DFT results

| formula | functional | remark | result |
|---|---|---|---|
| Ge/AlP0.75Sb0.25 on GaAs(110) | HSE06 + spin-orbit coupling | this method failed a lab check: barrier for electrons | electron barrier from the first layer into the second -0.216 eV |
| junction between Al$_{0.8125}$Ga$_{0.1875}$As$_{0.0625}$Sb$_{0.9375}$ and GaSb, pseudomorphic on GaSb(001) | HSE06 + spin-orbit coupling | - | electron barrier from the first layer into the second -0.439 eV; hole barrier from the first layer into the second -0.404 eV; calculated first layer's gap 1.43 eV; calculated second layer's gap 0.589 eV |